- ZrRhIrZn (space group F-43m): DFT (r2SCAN) states at the Fermi level per eV per atom of its element (Zr 4d) 0.14, states at the Fermi level per eV per atom of its element (Rh 4d) 0.14, states at the Fermi level per eV per atom of its element (Ir 5d) 0.097, states at the Fermi level per eV per atom of its element (Zn 3d) 0.003
- TiAg4 (space group I4/m): DFT (r2SCAN) states at the Fermi level per eV per atom of its element (Ti 3d) 0.98, states at the Fermi level per eV per atom of its element (Ag 4d) 0.031
- PbMnO3 (space group Pm-3m): r2SCAN+U states at the Fermi level per eV per atom of its element (Pb 6s) 0.29, states at the Fermi level per eV per atom of its element (Pb 6p) 0.017, states at the Fermi level per eV per atom of its element (Mn 3d) 0.37, states at the Fermi level per eV per atom of its element (O 2p) 0.31
- Ti2RuZn (space group P4/mmm): DFT (r2SCAN) states at the Fermi level per eV per atom of its element (Ti 3d) 0.52, states at the Fermi level per eV per atom of its element (Ru 4d) 0.10, states at the Fermi level per eV per atom of its element (Zn 3d) 0.009
- NiSn4 (space group Fddd): DFT (r2SCAN) states at the Fermi level per eV per atom of its element (Ni 3d) 0.48, states at the Fermi level per eV per atom of its element (Sn 5s) 0.088, states at the Fermi level per eV per atom of its element (Sn 5p) 0.31
- Mg6RhZn (space group I4/mmm): DFT (r2SCAN) states at the Fermi level per eV per atom of its element (Rh 4d) 0.37, states at the Fermi level per eV per atom of its element (Zn 3d) 0.004
- Y4Ag3 (space group I4/mmm): DFT (r2SCAN) states at the Fermi level per eV per atom of its element (Y 4d) 0.81, states at the Fermi level per eV per atom of its element (Ag 4d) 0.036
- La6AgGa5 (space group Immm): DFT (r2SCAN) states at the Fermi level per eV per atom of its element (La 5d) 1.03, states at the Fermi level per eV per atom of its element (La 4f) 0.10, states at the Fermi level per eV per atom of its element (Ag 4d) 0.14, states at the Fermi level per eV per atom of its element (Ga 4s) 0.032, states at the Fermi level per eV per atom of its element (Ga 4p) 0.55
- MgPdAl2 (space group Pnma): DFT (r2SCAN) states at the Fermi level per eV per atom of its element (Pd 4d) 0.087, states at the Fermi level per eV per atom of its element (Al 3p) 0.23
- TiVMo6 (space group P4/mmm): DFT (r2SCAN) states at the Fermi level per eV per atom of its element (Ti 3d) 0.52, states at the Fermi level per eV per atom of its element (V 3d) 0.49, states at the Fermi level per eV per atom of its element (Mo 4d) 0.42
- Y3RhAu (space group P21/c): DFT (r2SCAN) states at the Fermi level per eV per atom of its element (Y 4d) 0.85, states at the Fermi level per eV per atom of its element (Rh 4d) 0.18, states at the Fermi level per eV per atom of its element (Au 5d) 0.063
- Ni5GaSb (space group P4/mmm): DFT (r2SCAN) states at the Fermi level per eV per atom of its element (Ni 3d) 0.38, states at the Fermi level per eV per atom of its element (Ga 4s) 0.022, states at the Fermi level per eV per atom of its element (Ga 4p) 0.15, states at the Fermi level per eV per atom of its element (Sb 5s) 0.013, states at the Fermi level per eV per atom of its element (Sb 5p) 0.19